DFT results

| Compound | Symmetry | System | Functional | Remark | Result | lab value |
|---|---|---|---|---|---|---|
| AlIn2N4Y | P3m1 | ε_biax = +2.25% in the (0001) plane | PBE | - | unit-cell edge length a 3.607 angstrom; c lattice constant 11.08 angstrom; crystallographic density Dx 5.343 g/cm^3; mean nearest-neighbour distance 2.101 angstrom; minimum first-shell distance around In 2.184 angstrom; maximum first-shell bond length around indium 2.217 angstrom | - |
| wurtzite SeZn | P6_3mc | +2% equibiaxial strain in (0001), other strain components zero | Stillinger-Weber (force field) | - | strain energy 8.415 meV per atom; mean in-plane normal stress in the tension-positive convention 2.972 GPa | - |
| ordered Sn0.5Ge0.25Si0.25 | Pmm2 | - | r2SCAN | - | maximum first-shell bond length around germanium 2.644 angstrom | - |
| γ′-Fe4C | Pm-3m | - | LAK | - | electronic DOS in a window of about ±0.2 eV centered on the Fermi energy 0.681 states/eV per atom; spin polarisation near the Fermi level -63.24 %; largest on-site spin moment 3.136 μB | - |
| Cu2Se4SnZn | I-42m | 2 GPa | PBEsol | - | ΔV/V0 -2.792 % | - |
| B2S3 | R-3c | - | vdW-DF | - | directional harmonic mean hole mass ⟨1/mh*⟩⁻¹ 0.740 mₑ | - |
| Cl5O4Re2 | P1 | - | rev-vdW-DF2 | doubtful | me* 4.26 mₑ | - |
| BaCaHf2O6 | P4/mmm | - | LDA | doubtful: it includes the strain energy of another functional's geometry | formation enthalpy -3.62 eV atom⁻¹ | - |
| corundum-type In2O3 | R-3c | - | optB88-vdW | - | calculated direct band gap 1.032 eV | In2O3 (bixbyite, Ia-3): band gap = 2.9 eV |
| F6KNaTi | F-43m | - | PET-MAD-S 1.6 (machine-learned potential) | - | compression modulus 38 GPa | - |
| zinc-blende Si0.5Ge0.5 | - | +1% uniaxial strain parallel to [111] | GFN1-xTB (tight binding) | - | frequency of the lowest Γ-point optical mode (negative values denote imaginary frequencies) 324.9 cm^-1 | - |
| LaCu2 | P6/mmm | at 2 GPa | PET-OMat-S (machine-learned potential) | without LO-TO splitting | highest optical phonon frequency at Γ 186 cm^-1 | - |
| GaIn5N6 | Pmm2 | - | PBE | - | formation enthalpy 0.06 eV atom⁻¹ | - |
| Ag2Te | I4/mmm | - | LDA | doubtful: it relaxed to a cell whose proportions differ from the given one's by over 8% | energy relative to the P21/c phase 101.7 meV per atom | - |
| SeSnTe | - | isolated sheet, using the WSeTe cell parameters | HSE06 | - | calculated E_gap 0.00 eV | - |
| PbMgSeTe | R3m | - | r2SCAN | doubtful | me* 0.23 mₑ | - |